Simulation summary

At the transition-state theory on r2SCAN+rVV10 level, the reaction Si(OH)(OtBu)3 → C12H27O4Si* + H* (by O-H scission, and then H2O leaves to the gas; Si(OH)(OtBu)3 = tris(tert-butoxy)(hydroxy)silane) at a full inhibitor layer of (dimethylamino)trimethylsilane (bound by SiMe3(NMe2) + H* → SiC3H9* + C2H7N; 2.8 per nm²) on amorphous SiO2 with 4.1 OH per nm² (1.45 nm² cell, gas at 10 Pa) (remark: not checked against measurements; a higher saddle may lie on the way; an unconfirmed saddle; one patch of a glass that a learned potential made; the slab has a lower form; with estimated vibrations) shows a base-10 logarithm of the per-site net rate in s⁻¹ at 150 °C, assuming no competing reactions of -29.1, a base-10 logarithm of the per-site net rate in s⁻¹ at 250 °C, assuming no competing reactions of -24.4 and a base-10 logarithm of the per-site net rate in s⁻¹ at 350 °C, assuming no competing reactions of -21.1. At the transition-state theory on optB88-vdW//r2SCAN+rVV10 level, the reaction HfCp(NMe2)3 → Hf(C5H5)(NMe2)2* + NMe2* (HfCp(NMe2)3 = (cyclopentadienyl)tris(dimethylamido)hafnium) at a full inhibitor layer of butyltrihydroxysilane (bound by Si(nBu)(OH)3 → SiC4H11O3* + ½ H2; 5.1 per nm²), less one molecule per cell, on clean Ru(0001) (1.57 nm² periodic slab, gas held at 10 Pa) (remark: not checked against measurements; from a constrained structure, not a true saddle; the final products' energy is unknown; the reference layer relaxed to a lower form; with estimated vibrations) shows a base-10 logarithm of the per-site net rate in s⁻¹ at 150 °C, assuming no competing reactions of -59.7, a base-10 logarithm of the per-site net rate in s⁻¹ at 250 °C, assuming no competing reactions of -49.6 and a base-10 logarithm of the per-site net rate in s⁻¹ at 350 °C, assuming no competing reactions of -42.7. At the transition-state theory on r2SCAN+rVV10 level, the reaction [C4H7O]* + MoO2Cl2 → Cl* + [C4H7O]MoO2Cl* at a full inhibitor layer of butanal (bound by butanal → C4H7O* + ½ H2; 6.1 per nm²), less one molecule per cell, on clean Co(0001) (1.47 nm² periodic slab, gas held at 10 Pa) (remark: not checked against measurements; from a constrained structure, not a true saddle; the reference layer relaxed to a lower form; the top may be a constrained point on the way into the layer; with estimated vibrations) shows a log10 of the pre-exponential factor for the reaction from the adsorbed state in s⁻¹ at 400 °C of 12.2 and a log10 of the first-order rate constant for reaction of the adsorbed species, in s⁻¹, at 400 °C of 8.7. At the rev-vdW-DF2//r2SCAN+rVV10 level, the reaction [C5H4N]* + Ru(chd)(CO)3 → [C5H4N]Ru(chd)(CO)2* + CO (Ru(chd)(CO)3 = tricarbonyl(1,3-cyclohexadiene)ruthenium) at a full inhibitor layer of pyridine (bound by pyridine → C5H4N* + ½ H2; 4.7 per nm²), less one molecule per cell, on clean Cu(111) (in-plane cell area 1.48 nm²) (remark: not checked against measurements; from a constrained structure, not a true saddle) shows an apparent activation energy relative to the separated reactants of 2.84 eV and a surface reaction barrier starting from the adsorbed state of 3.40 eV. According to transition-state theory on HSE06-D3(BJ)//r2SCAN+rVV10, the reaction B2H6 → B2H5* + H* (with further changes of bonds) on 2×1-reconstructed Ge(100) with both atoms of each dimer terminated by one H apiece (1.28 nm² periodic slab, gas held at 10 Pa) (remark: r2SCAN+rVV10 missed its lab check on sticking probabilities; a lower path may exist; other bonds change too; the product can fall back, so it assumes a further step that takes 1 s; with estimated vibrations) has a base-10 logarithm of the per-site net rate in s⁻¹ at 150 °C, assuming no competing reactions of -32.9, a base-10 logarithm of the per-site net rate in s⁻¹ at 250 °C, assuming no competing reactions of -27.4, a base-10 logarithm of the per-site net rate in s⁻¹ at 350 °C, assuming no competing reactions of -24.9 and a base-10 logarithm of the per-site net rate in s⁻¹ at 450 °C, assuming no competing reactions of -23.0. According to r2SCAN+rVV10, a full inhibitor layer of FC6H4NH2 (bound by FC6H4NH2 + OH* → C6H5NF* + H2O) on OH-terminated amorphous HfO₂ (6.7 OH nm⁻²) (surface cell area 1.19 nm², 3.3 molecules nm⁻²) (remark: one patch of a glass that a learned potential made) has a widest opening diameter with the most weakly bound molecule removed of 2.8 Å. According to ωB97M-V//r2SCAN+rVV10, the reaction Mo(CO)6 → Mo(CO)5* + CO on (110) face of silicon in which every outermost atom carries one hydrogen atom (in-plane cell area 1.25 nm²) (remark: r2SCAN+rVV10 missed its lab check on barriers) has a surface reaction barrier starting from the adsorbed state of 1.40 eV and an apparent activation energy relative to the separated reactants of 1.01 eV. According to optB88-vdW//r2SCAN+rVV10, the reaction HfCl4 → HfCl3* + Cl* at a full inhibitor layer of butylphosphonic acid (bound by BuPO3H2 → PC4H10O3* + H*; 2.8 per nm²) on wurtzite-type CoO(0001) surface with a bridging OH coverage of 5.7 nm⁻² (model of the native oxide of Co) (in-plane cell area 1.40 nm²) (remark: not checked against measurements; a higher saddle may lie on the way; from a constrained structure, not a true saddle; this method nearly closes the oxide's gap) has an apparent activation energy relative to the separated reactants of -1.14 eV, a surface reaction barrier starting from the adsorbed state of 0.51 eV and an inhibitor-induced shift in transition-state energy (inhibited minus uninhibited surface, each at its best site) of 1.42 eV. At the rev-vdW-DF2//r2SCAN+rVV10 level, the reaction RuCpEt(CO)2 → RuC9H10O2* (in which its C bonds to the surface's N; RuCpEt(CO)2 = dicarbonyl(cyclopentadienyl)(ethyl)ruthenium) on TiN (100), bare (in-plane cell area 1.16 nm²) (remark: not checked against measurements) shows a reaction energy to the adsorbed products, relative to the separated reactants of -1.04 eV. At the transition-state theory on optB88-vdW//r2SCAN+rVV10 level, H2 adsorbed on AlN(0001), with NH2 on three in four of the top Al atoms and NH3 on the rest, carrying the product of N-H* + Ru(EtCp)(dmpd) → N-Ru(EtCp)* + Hdmpd (in-plane cell area 1.00 nm²) (remark: not checked against measurements; the polar slab has an unscreened field; the precursor's own reaction is doubtful) shows an Arrhenius activation energy of molecular desorption at 250 °C of 0.08 eV, a log10 of the rate constant for non-dissociative desorption in s⁻¹ at 150 °C of 11.0, a log10 of the rate constant for non-dissociative desorption in s⁻¹ at 250 °C of 11.2, a log10 of the rate constant for non-dissociative desorption in s⁻¹ at 350 °C of 11.3 and a log10 of the rate constant for non-dissociative desorption in s⁻¹ at 450 °C of 11.4. At the rev-vdW-DF2//r2SCAN+rVV10 level, the reaction [C4H9O3P]H* + MoO2Cl2 → [C4H9O3P]MoO2Cl* + HCl at a full inhibitor layer of butylphosphonic acid (bound by BuPO3H2 + OH* → PC4H10O3* + H2O; 1.4 per nm²), less one molecule per cell, on native oxide of tungsten, modeled as amorphous WO₃ with 4.1 OH per nm² (in-plane cell area 1.46 nm²) (remark: not checked against measurements; a lower path may exist; from a constrained structure, not a true saddle; one patch of a glass that a learned potential made; the products lie above the transition state) shows an apparent activation energy relative to the separated reactants of -0.02 eV. According to rev-vdW-DF2//r2SCAN+rVV10, the reaction Hf(OtBu)4 → C16H35HfO4* + H* (by C-H scission; Hf(OtBu)4 = tetrakis(tert-butoxo)hafnium) at a full inhibitor layer of butanethiol (bound by BuSH → C4H9S* + ½ H2; 6.1 per nm²) on clean W(110) (in-plane cell area 1.48 nm²) (remark: not checked against measurements; from a constrained structure, not a true saddle) has an apparent activation energy relative to the separated reactants of 6.36 eV, a surface reaction barrier starting from the adsorbed state of 6.91 eV and an inhibitor-induced shift in transition-state energy (inhibited minus uninhibited surface, each at its best site) of 8.59 eV. According to transition-state theory on optB88-vdW//r2SCAN+rVV10 (no better than guessing on published processes), the initial uptake of Ge2H6 with no inhibitor on bare Ge(100), with buckled dimers (p(2×2)) versus amorphous SiO2 with 4.1 OH per nm² (precursor at 10 Pa) (remark: r2SCAN+rVV10 missed its lab check on sticking probabilities; first steps on ideal surfaces, not a film's selectivity; one patch of a glass that a learned potential made; the slab has a lower form; this approach missed its lab check on selectivity; uptake on bare Ge is rough) has a rate of uptake on bare germanium normalised to that on SiO₂ (log10 of the ratio, 400 °C) of 7.0 and a rate of uptake on bare germanium normalised to that on SiO₂ (log10 of the ratio, 500 °C) of 5.7. According to transition-state theory on optB88-vdW//r2SCAN+rVV10, the reaction Ru(dmbd)(CO)3 → C9H9O3Ru* + H* (by C-H scission; Ru(dmbd)(CO)3 = tricarbonyl(2,3-dimethylbutadiene)ruthenium) on TiC (100), bare (1.21 nm² periodic slab, gas held at 10 Pa) (remark: r2SCAN+rVV10 missed its lab check on sticking probabilities; the product can fall back, so it assumes a further step that takes 1 s; with estimated vibrations) has a base-10 logarithm of the per-site net rate in s⁻¹ at 150 °C, assuming no competing reactions of -9.1, a base-10 logarithm of the per-site net rate in s⁻¹ at 250 °C, assuming no competing reactions of -7.6, a base-10 logarithm of the per-site net rate in s⁻¹ at 350 °C, assuming no competing reactions of -8.8 and a base-10 logarithm of the per-site net rate in s⁻¹ at 450 °C, assuming no competing reactions of -9.7. At the transition-state theory on r2SCAN+rVV10 level, the reaction [C8H17O3P]H* + Hf(NMe2)4 → [C8H17O3P]Hf(NMe2)3* + HNMe2 (Hf(NMe2)4 = tetrakis(dimethylamido)hafnium) at a full inhibitor layer of octylphosphonic acid (bound by OctPO3H2 + NH2* → PC8H18O3* + NH3; 4.3 per nm²), less one molecule per cell, on amorphous Si₃N₄ surface with 4.3 NH₂ nm⁻² and 4.3 NH nm⁻² (1.16 nm² periodic slab, gas held at 10 Pa) (remark: not checked against measurements; from a constrained structure, not a true saddle; its edge-sharing tetrahedra may be unusually reactive; one patch of a glass that a learned potential made; the reference layer relaxed to a lower form; the slab has a lower form; with estimated vibrations) shows a kB T² d ln k/dT for the reaction from the adsorbed state at 250 °C of 1.02 eV, a log10 of the pre-exponential factor for the reaction from the adsorbed state in s⁻¹ at 250 °C of 8.6, a log10 of the first-order rate constant for reaction of the adsorbed species, in s⁻¹, at 250 °C of -1.2, a log10 of the reverse rate constant in s⁻¹ at 250 °C of 3.7 and a log10 of the reactive sticking probability at 250 °C of -15.0. According to rev-vdW-DF2//r2SCAN+rVV10, the reaction butanal → C4H7O* + H* (by C-H scission, on the surface's metal atoms) on bare cubic TaN(100), distorted (1.54 nm² cell) (remark: r2SCAN+rVV10 missed its lab check on barriers; a bond of the adsorbed molecule is much longer than in the gas; a lower path may exist; a structure isn't fully relaxed; its electronic state is in doubt; the ideal slab's distortion is peculiar to this cell) has a surface reaction barrier starting from the adsorbed state of 1.06 eV. At the optB88-vdW//r2SCAN+rVV10 level, the reaction Ru(EtCp)2 → C14H17Ru* + H* (by C-H scission; Ru(EtCp)2 = bis(ethylcyclopentadienyl)ruthenium) on bare Rh(111) (0.99 nm² cell) (remark: r2SCAN+rVV10 missed its lab check on barriers; a higher saddle may lie on the way; crowded by its periodic images; its electronic state is in doubt; r2SCAN+rVV10's magnetism here may be an artefact; the adsorbed molecule has a nearly broken bond) shows a surface reaction barrier starting from the adsorbed state of 0.89 eV. At the r2SCAN+rVV10 level, Mo(CO)6 adsorbed on a full inhibitor layer of iodoethane (bound by EtI → C2H5* + I*; 2.6 per nm²), less one molecule per cell, on clean Mo(110) (in-plane cell area 1.54 nm²) (remark: it binds more strongly between the inhibitors) shows a nearest-neighbor distance from the molecule's O to surface Mo of 2.22 Å and a net molecular charge in the adsorbed state (Bader partitioning) of -0.22 e. At the transition-state theory on optB88-vdW//r2SCAN+rVV10 level, the reaction Ru(chd)(CO)2* + H2 → Ru(chd)(CO)2(H2) (which leaves the surface) on amorphous Al₂O₃ at an OH density of 7.2 per nm² with adsorbed Ru(chd)(CO)₂*, formed by loss of CO from Ru(chd)(CO)₃ (1.11 nm² periodic slab, gas held at 10 Pa) (remark: not checked against measurements; one patch of a glass that a learned potential made; the saddle may be that of another motion; the slab has a lower form) shows a kB T² d ln k/dT for the reaction from the adsorbed state at 250 °C of 0.68 eV, a log10 of the first-order rate constant for reaction of the adsorbed species, in s⁻¹, at 250 °C of 5.9, a log10 of the reverse rate constant in s⁻¹ at 250 °C of 9.2 and a log10 of the reactive sticking probability at 250 °C of -7.3. According to transition-state theory on optB88-vdW//r2SCAN+rVV10, the reaction O-H* + Ru(PhEt)(Et-chd) → O-Ru(PhEt)(Et-chd·H)* (Ru(PhEt)(Et-chd) = (1-ethyl-1,4-cyclohexadiene)(ethylbenzene)ruthenium) on a-MoO₃ surface (4.1 OH nm⁻²) representing the native oxide of molybdenum (1.46 nm² periodic slab, gas held at 10 Pa) (remark: r2SCAN+rVV10 missed its lab check on sticking probabilities; a lower path may exist; an upper limit; from a constrained structure, not a true saddle; one patch of a glass that a learned potential made; with estimated vibrations) has a log10 of the first-order rate constant for reaction of the adsorbed species, in s⁻¹, at 250 °C of -3.3. According to transition-state theory on rev-vdW-DF2//r2SCAN+rVV10, tetrakis(dimethylamido)hafnium adsorbed on a full inhibitor layer of acetic acid (bound by AcOH → C2H3O2* + ½ H2; 7.2 per nm²), less one molecule per cell, on clean Pt(111) (in-plane cell area 1.67 nm²) (remark: not checked against measurements; the inhibitors move aside, over an unknown barrier; with estimated vibrations) has an Arrhenius activation energy of molecular desorption at 250 °C of 1.14 eV, a log10 of the rate constant for non-dissociative desorption in s⁻¹ at 150 °C of 9.3 and a log10 of the rate constant for non-dissociative desorption in s⁻¹ at 250 °C of 12.0.